Ca2Au2AsSb (P3m1), neutral Au-on-As antisite defect (AuAs), 24-atom supercell, referenced to the pure elements | PBEsol | energy of formation 0.62 eV